(001)-oriented Mo surface [#229], 6.3 Å film
functional: WC
density of states within about 0.2 eV of the Fermi level: 1.339 states/eV per atom

WC, (11-20)-cut slab, about 9 Å thick
functional: DFT (PBE)
density of states within about 0.2 eV of the Fermi level: 0.496 states/eV per atom

ZnGe2SiTe2 [#160]
functional: DFT-LDA
density of states within about 0.2 eV of the Fermi level: 0.242 states/eV per atom

TiGeSi [C2/c]
functional: DFT (PBEsol)
density of states within about 0.2 eV of the Fermi level: 0.363 states/eV per atom

Janus PtSSe [#156]
functional: PBE+D3(BJ)
remark: doubtful
density of states within about 0.2 eV of the Fermi level: 0.158 states/eV per atom

hcp Fe [P63/mmc], (10-10) surface, 17.0 Å film
functional: revPBE
remark: doubtful
density of states within about 0.2 eV of the Fermi level: 1.583 states/eV per atom

TiNiSi2 [Pmn21]
functional: DFT-LDA
density of states within about 0.2 eV of the Fermi level: 0.372 states/eV per atom

Co2AgCu4 [C2/m], (100) surface, 10.5 Å film
functional: vdW-DF-C09
density of states within about 0.2 eV of the Fermi level: 0.783 states/eV per atom
spin polarisation near the Fermi level: -59.65 %
largest spin moment on one atom: 1.738 μB

Li2PdAl [#216]
functional: DFT (PBE)
density of states within about 0.2 eV of the Fermi level: 0.375 states/eV per atom
mean Fermi velocity: 8.366 10⁵ m/s

(010)-oriented PdNiSi2 surface [#26], 5.8 Å film
functional: DFT (PBEsol)
density of states within about 0.2 eV of the Fermi level: 0.539 states/eV per atom

NiGe, (001)-cut slab, about 9 Å thick, with Al for the outermost Ge
functional: DFT (PBE)
remark: doubtful
density of states within about 0.2 eV of the Fermi level: 0.410 states/eV per atom

(001)-oriented rutile VO2 surface, 5.6 Å film
functional: DFT (PBEsol)
density of states within about 0.2 eV of the Fermi level: 0.500 states/eV per atom
spin polarisation near the Fermi level: 93.34 %
largest spin moment on one atom: 1.098 μB

AuInSn, (110)-cut slab, about 9 Å thick
functional: WC
remark: doubtful
density of states within about 0.2 eV of the Fermi level: 0.505 states/eV per atom

TiW4 [#12]
functional: DFT (PBE)
density of states within about 0.2 eV of the Fermi level: 0.617 states/eV per atom

(010)-oriented WMoSi4 surface [#65], 11.7 Å film
functional: vdW-DF-cx
density of states within about 0.2 eV of the Fermi level: 0.392 states/eV per atom

(001)-oriented ZrSi2-type HfGe2 surface, 7.5 Å film
functional: vdW-DF
remark: doubtful
density of states within about 0.2 eV of the Fermi level: 0.363 states/eV per atom

L12 MnNi3 [Pm-3m], (111) surface, 6.1 Å film
functional: DFT (PBE)
density of states within about 0.2 eV of the Fermi level: 1.213 states/eV per atom
spin polarisation near the Fermi level: -36.75 %
largest spin moment on one atom: 3.544 μB

Ti2VC3 [Immm], (001) surface, 18.0 Å film
functional: DFT (PBE)
density of states within about 0.2 eV of the Fermi level: 0.346 states/eV per atom

(100)-oriented La2Bi surface [#139], 6.9 Å film
functional: DFT (PBEsol)
density of states within about 0.2 eV of the Fermi level: 1.590 states/eV per atom

Cu3Sn [#194]
functional: DFT (PBE)
density of states within about 0.2 eV of the Fermi level: 0.256 states/eV per atom

PtNiGeSi [#99]
functional: DFT (PBEsol)
density of states within about 0.2 eV of the Fermi level: 0.271 states/eV per atom
mean Fermi velocity: 6.037 10⁵ m/s
shear modulus (Hill average): 57.72 GPa
Young's modulus (Hill average): 155.9 GPa
elastic constant C11: 197.7 GPa
elastic constant C12: 167.2 GPa

NbWMoS6 [#8], atomically thin sheet, 2 layers
functional: vdW-DF-C09
density of states within about 0.2 eV of the Fermi level: 0.375 states/eV per atom

(001)-oriented MoCo2B4 surface [#71], 18.5 Å film
functional: DFT (PBEsol)
density of states within about 0.2 eV of the Fermi level: 0.351 states/eV per atom

Fe3Sn [Fm-3m], (110) surface, 8.4 Å film
functional: DFT (PBEsol)
density of states within about 0.2 eV of the Fermi level: 0.928 states/eV per atom
spin polarisation near the Fermi level: -50.23 %
largest spin moment on one atom: 2.598 μB

(11-20)-oriented AuAg surface [#187], 10.2 Å film
functional: DFT (PBEsol)
remark: doubtful
density of states within about 0.2 eV of the Fermi level: 0.325 states/eV per atom

(001)-oriented LuNi4P2 surface [#136], 7.1 Å film
functional: DFT (PBEsol)
density of states within about 0.2 eV of the Fermi level: 0.863 states/eV per atom

(010)-oriented ZrTiNiSi3 surface [#38], 5.6 Å film
functional: DFT (PBEsol)
density of states within about 0.2 eV of the Fermi level: 1.040 states/eV per atom

RuCoGeSi [#4]
functional: DFT (r2SCAN)
density of states within about 0.2 eV of the Fermi level: 0.091 states/eV per atom
spin polarisation near the Fermi level: 22.18 %
largest spin moment on one atom: 1.058 μB

RuIr [P-6m2], (11-20) surface, 8.1 Å film
functional: DFT (PBE)
density of states within about 0.2 eV of the Fermi level: 1.526 states/eV per atom

(10-10)-oriented LaPd2In surface [#194], 4.0 Å film
functional: DFT (r2SCAN)
density of states within about 0.2 eV of the Fermi level: 0.690 states/eV per atom

In, (0001) film, about 14 Å thick, with Cu for the outermost In
functional: DFT (PBE)
remark: doubtful
density of states within about 0.2 eV of the Fermi level: 0.382 states/eV per atom

FeCl2 [#166], atomically thin sheet, 4 layers
functional: LDA (VWN)
density of states within about 0.2 eV of the Fermi level: 0.830 states/eV per atom
spin polarisation near the Fermi level: -100 %
largest spin moment on one atom: 3.491 μB